First-principles data

| Crystal | System | Method | Remark | Result |
|---|---|---|---|---|
| pyridine adsorbed on dried amorphous SiO2, with strained, exposed Si and 1.4 free OH per nm² | coverage 0.69 per nm², intact | RPBE-D3//r2SCAN+rVV10 | the same calculation in r2SCAN+rVV10 missed its lab check; one small patch, and a learned potential made the glass; the surface is metastable, as it has a lower form | adsorption energy (negative if bound) -1.65 eV |
| adsorption system of Al2Cl6 on hydroxylated Al2O3(0001) (α phase), 15.3 bridging OH nm^-2 | undissociated, 0.73 molecules/nm² | r2SCAN+rVV10 | not checked against measurements; partly dissociated, with a bond stretched by over 18% | adsorption energy (negative if bound) -3.24 eV |
| H2S adsorbate on Si(110) with a complete Si–H termination layer | undissociated, 0.80 molecules/nm² | RPA@PBEsol//r2SCAN+rVV10 | not checked against measurements | adsorption energy (negative if bound) -0.11 eV |
| MoI3 adsorbed on Mo(110) | - | rev-vdW-DF2 | this method missed its lab check; a bond is so stretched that an adsorbate may be little more than its pieces; some starts fell apart, so it may be short-lived | adsorption energy (negative if bound) -7.20 eV; formation energy (against Mo(s), HI(g) and H2(g)) -6.32 eV |
| SiCl3CH2CHCH2 adsorbed on Ni/Si-terminated NiSi(111) | - | RPBE//rev-vdW-DF2 | the same calculation in rev-vdW-DF2 missed its lab check | adsorption energy (negative if bound) -0.57 eV; formation energy (against CH4(g), SiH4(g), HCl(g) and H2(g)) 0.56 eV |
| C2H6 adsorbed on fluorinated monoclinic HfO2(001), with 7.6 bridging F per nm² | coverage 0.95 per nm², intact | r2SCAN+rVV10 | not checked against measurements; one of several forms of this termination; the surface is metastable, as it has a lower form | adsorption energy (negative if bound) -0.40 eV |
| SiMe3(OMe) adsorbed on β-Si3N4(0001) with 6.0 NH2 and 6.0 NH per nm² | undissociated, 0.67 molecules/nm² | CCSD(T)-corrected RPA+rSE//r2SCAN+rVV10 | not checked against measurements | adsorption energy (negative if bound) -0.42 eV |
| Si2H6 adsorbed on Ru(0001) with an O precoverage of 11.8 nm⁻² | in-plane cell area 1.02 nm² | r2SCAN+rVV10//rev-vdW-DF2 | the same calculation in rev-vdW-DF2 missed its lab check on clean surfaces; it may split as it lands | adsorption energy (negative if bound) -0.74 eV |